Calculated properties

CuAu-I ordered InGaAs2, As on the In site; r2SCAN+rVV10 with HSE06 band edges (remark: further charges may be stable); zero phonon line (electron capture at charge +2): 0.47 eV; relaxation energy (electron capture at charge +2): 0.17 eV; mean phonon energy (electron capture at charge +2): 21 meV; lower bound on the Huang Rhys factor (electron capture at charge +2): 7.9; classical barrier to nonradiative capture (electron capture at charge +2): 0.14 eV; emission peak if radiative (electron capture at charge +2): 0.30 eV